First-principles data

1. wurtzite BeO (P63mc), vacancy of O next to a vacancy of O: DFT-r2SCAN (remark: v_O–v_O(-4) may not be converged) metastable (−4/−3) charge transition level above the VBM 7.82 eV
2. Al₃.₅Bi₀.₅C₃ (R3̄m, no. 166), random mixed crystal: DFT-r2SCAN (remark: The cell didn't keep the structure that is given, since its atoms moved up to 0.9 Å from their sites, so its values are those of a distorted form) energy of mixing 125.7 meV atom⁻¹, mixing enthalpy interaction parameter 2.012 eV per shared site, mass density 4.30 g cm⁻³, relative volume deviation from Vegard's law 3.3 %
3. As₇BiGa₈ (F4̄3m, no. 216), (110) facet, Ga-terminated, with Ga₂As₄ beneath, from the bulk band edges: DFT-HSE06 ionization energy 5.0 eV
4. BiInO₂ (P6₃/mmc, no. 194), (101̄1) facet, terminated by half a plane of In, with O beneath: DFT-r2SCAN surface energy 0.8 J m-2
5. monoclinic O₃RbTa, oxygen-site vacancy, Wyckoff position 4i (0.12, 0, 0.45), at the chemical potential limit that most favours the defect: r2SCAN with HSE06 band edges energy of formation for net charge +2 with the electron chemical potential at the VBM -6.24 eV, energy of formation for net charge +1 with the electron chemical potential at the VBM -2.51 eV, energy of formation for net charge 0 with the electron chemical potential at the VBM 1.55 eV
6. InPt₅Si (P4/mmm, no. 123), neutral indium-site vacancy, In-rich growth conditions: DFT-r2SCAN (remark: ends as Pt on In's site beside a vacancy of Pt) E_form 2.7 eV
7. LaNi₄Sn (Cmmm, no. 65), (110) facet, LaNi-terminated, with Ni beneath and, on the other side, Ni-terminated, with NiSn beneath: DFT-r2SCAN mean specific surface energy 1.49 J m-2, average isotropic surface stress (positive = tensile) 1.8 N/m
8. Ag₃BiO₄ (P4̄3n, no. 218): DFT-r2SCAN computed band gap including spin-orbit coupling 0.00 eV
9. Ag₂BeSe₄Sn (I4̄, no. 82), tin-site vacancy: r2SCAN+rVV10 with HSE06 band edges (remark: further charges may be stable) unpaired electron count at charge +2 0.00, unpaired electron count at charge +1 1, unpaired electron count at charge 0 0.00, unpaired electron count at charge -1 1, unpaired electron count at charge -2 2, unpaired electron count at charge -3 1
10. Br₈Nb₃ (P3̄m1, no. 164): r2SCAN+rVV10 net moment μ_net of the free-standing layer 1 μB per formula unit, layer thickness between outermost atomic planes 3.75 Å, lattice strain on going from bulk to free-standing monolayer 0.0 %, bulk interlayer spacing 6.52 Å, shortest interlayer contact 3.66 Å
11. CaV0.75Ti0.25O3 (Pnma), random alloy: r2SCAN+U energy of mixing 1.3 meV atom⁻¹, mixing enthalpy interaction parameter 0.034 eV per shared site, total spin moment per atom 0.00 μB/atom, mass density 4.22 g cm⁻³, relative volume deviation from Vegard's law 0.1 %
12. Sr2Mn3Sb2O2 (I4/mmm), (118) surface, ending in half a plane of Mn over SrSb: DFT-r2SCAN work function φ 3.0 eV